Computed values

| crystal | symmetry | system | functional | remark | result | experiment |
|---|---|---|---|---|---|---|
| 4H-Ag | P63/mmc | +2% uniaxial strain along [11-20] | r2SCAN meta-GGA | - | calculated band gap 0.0 eV | unstrained Ag (phase not stated): band gap = 0 eV (a metal, no gap) |
| SrAg2SnSe4 | I-42m | - | PET-OMat-S (machine-learned potential) | without LO-TO splitting | highest phonon wavenumber at q = 0 (without LO–TO splitting) 221 1/cm | - |